Computed values

According to HSE06, interstitial Mg in 2H-MoTe2 (P63/mmc) (remark: a lower state may be missing; a less sure level; may be too deep; a charge may not be stable; this method missed its lab check) has a donor level (+1/0) above E_v of 1.05 eV and a donor level (+1/0) below E_c of 0.16 eV.

According to HSE06, a vanadium dopant on a lanthanum site in hexagonal La₂O₃ (P3̄m1, No. 164) (remark: less sure for a partly filled d or f shell; r2SCAN misplaces the host's 4f levels; a charge may not be stable; the host's gap may be too narrow; this method missed its lab check) has a triple acceptor level (−2/−3) above E_v of 5.04 eV and a triple acceptor level (−2/−3) below E_c of 0.23 eV.

At the G₀W₀@r2SCAN + r2SCAN relaxation energies level, a vanadium dopant on a titanium site in rutile TiO₂ (remark: less sure for a partly filled d or f shell; the host's gap is unsure; not converged with the cell's size; not checked against measurements) shows a donor level (+1/0) above E_v of 1.68 eV.

At the r2SCAN+rVV10 + spin-orbit coupling level, Re on Mo's site in free-standing monolayer 2H-MoS2 (remark: depends on the cell's size; such values missed their lab check) shows a donor level (+1/0) above E_v of 1.20 eV, a donor level (+1/0) below E_c of 0.53 eV and a vacuum-referenced (+1/0) charge transition level of -4.93 eV.

According to DD-r2SCAN, interstitial C next to interstitial H in 4H-SiC (P63mc) (in its lowest form at each charge) (remark: not checked against measurements) has an acceptor level (0/−1) above E_v of 2.83 eV, a d(E_T − E_V)/dp, 0/-1 level of -5 meV/GPa and a pressure dependence of the (0/-1) level depth below E_C, d(E_C − E_T)/dP of 8 meV/GPa.

At the DD-r2SCAN level, an interstitial gold atom (Auᵢ) in β-Si₃N₄ (spin magnetic moments of 1 and 0 μB in charge states -2 and -3, respectively) (remark: one charge is never the lowest (negative U)) shows a triple acceptor level (−2/−3) above E_v of 5.74 eV and a triple acceptor level (−2/−3) below E_c of 1.21 eV.

At the HSE06 level, a tin dopant on an aluminum site (Sn_Al) in monoclinic YAl₃N₄ (Cm, No. 8) (ordered-alloy cell, site 2a, N coordination number 4, mean interatomic distance to these N atoms 1.96 Å) (remark: the host's gap may be too narrow; this method missed its lab check) shows a transition level (+1/−1) above E_v of 2.80 eV and a transition level (+1/−1) below E_c of 0.94 eV.

At the r2SCAN with HSE06 band edges level, a rhodium dopant on a zirconium site (Rh_Zr) in polar orthorhombic ZrO₂ (remark: less sure for a partly filled d or f shell; a charge may not be stable; the carriers may be the host's own; the host's gap may be too narrow) shows a triple donor level (+3/+2) above E_v of 0.14 eV and a triple donor level (+3/+2) below E_c of 5.36 eV.

At the r2SCAN+rVV10 with HSE06 band edges + a hydrogenic model with r2SCAN's band mass level, an yttrium dopant on a cadmium site (Y_Cd) in wurtzite CdSe (P6₃mc, No. 186) (remark: spin-orbit coupling matters here, and is left out; this method missed its lab check) shows a donor level (+1/0) above E_v of 1.57 eV and a donor level (+1/0) below E_c of 0.02 eV.

Experiment gives InP (F-43m) a defect level below the conduction band of 0.55 eV (for Au, donor, isolated substitutional, DLTS). At the HISS level, Au on In's site in zinc-blende InP (F-43m) (net spin 3 μB at charge +1 and 2 μB at charge 0) (remark: the spin is unsure; this method missed its lab check) shows a donor level (+1/0) above E_v of 0.12 eV and a donor level (+1/0) below E_c of 1.61 eV.

According to r2SCAN+rVV10 + spin-orbit coupling, substitutional Cr on the Hf site in freestanding 1T-HfS₂ monolayer (remark: a shallow level, mostly set by the cell's size; depends on the cell's size; one charge is never the lowest in HSE06 (negative U); such values missed their lab check) has an acceptor level (0/−1) above E_v of 0.22 eV, an acceptor level (0/−1) below E_c of 1.34 eV and a vacuum-referenced (0/-1) charge transition level of -6.42 eV.

At the r2SCAN with HSE06 band edges + a hydrogenic model with r2SCAN's band mass level, an interstitial sodium atom (Naᵢ) in α-Ga₂O₃ (remark: a lower state may be missing; the host's gap may be too narrow) shows a donor level (+1/0) above E_v of 4.62 eV and a donor level (+1/0) below E_c of 0.02 eV.

In the lab, Ge (Fd-3m) shows a defect level above the valence band of 0.04 eV (for Cu, acceptor, first hole) and a defect level below the conduction band of 0.26 eV (for Cu, acceptor). According to HSE06 + a hydrogenic model with r2SCAN's band mass, copper at a substitutional site (Cu_Ge) in Ge-I (remark: an unsure finite-size correction; spin-orbit coupling matters here, and is left out; less sure for a partly filled d or f shell; this method missed its lab check) has an acceptor level (0/−1) above E_v of 0.01 eV and an acceptor level (0/−1) below E_c of 0.75 eV.

According to DD-r2SCAN, Tc on Ga's site in wurtzite GaN (P63mc) (net spin 1 μB at charge +1 and 0 μB at charge 0) has a donor level (+1/0) above E_v of 2.63 eV and a donor level (+1/0) below E_c of 1.06 eV.

According to r2SCAN with HSE06 band edges, an interstitial copper atom (Cuᵢ) in α-quartz SiO₂ (remark: a lower state may be missing; less sure for a partly filled d or f shell; the host's gap may be too narrow) has a transition level (+1/−1) above E_v of 6.08 eV and a transition level (+1/−1) below E_c of 1.71 eV.

At the r2SCAN with HSE06 band edges level, Ce on Hf's site in monoclinic HfO2 (P21/c) (remark: less sure for a partly filled d or f shell; the host's gap may be too narrow; not checked against measurements) shows an acceptor level (0/−1) above E_v of 3.74 eV and an acceptor level (0/−1) below E_c of 1.95 eV.